optB86b-vdW run on Ge2BiInSe5 [#8] (remark: doubtful: it includes the strain energy of another functional's geometry) finished: E_form = -0.3 eV/atom
RPA@r²SCAN run on B3Sb2P [Cmc21] finished: E_form = 0.0 eV/atom
PET-MAD-S 1.6 (machine-learned potential) run on Zn2Cd3S2Te3 [#44] finished: E_form = -0.7 eV/atom
WC run on Al3As2Sb [#119] (remark: doubtful: it includes the strain energy of another functional's geometry) finished: E_form = -0.3 eV/atom
PET-MAD-S 1.6+D3(BJ) (machine-learned potential) run on Cd2PAt [I-42d] finished: E_form = -0.4 eV/atom
PBEsol run on Ca4SSe3 [#123] finished: E_form = -2.1 eV/atom
revTPSS run on inverse Heusler Fe2CoGe finished: E_form = -0.3 eV/atom
r²SCAN run on In3AlP2N2 [#25] finished: E_form = -0.3 eV/atom
r²SCAN run on KCl2 [#12] finished: E_form = -1.5 eV/atom
PBEsol run on MnInSi [#47] finished: E_form = 0.1 eV/atom
HSE06 run on Ti3Mo2Ni [#123] finished: E_form = -0.1 eV/atom
r²SCAN+SOC run on α-VIr [Cmmm] finished: E_form = -0.6 eV/atom
PET-OMAD-S (machine-learned potential) run on Ag2GaBSe4 [#82] finished: E_form = -0.2 eV/atom
optB88-vdW run on Ta3CN2 [#38] (remark: doubtful: it includes the strain energy of another functional's geometry) finished: E_form = -1.0 eV/atom
LDA run on InGa2P2Sb [Cm] (remark: doubtful: it includes the strain energy of another functional's geometry) finished: E_form = -0.2 eV/atom
BLYP run on Nb2WMoC4 [#8] finished: E_form = -0.2 eV/atom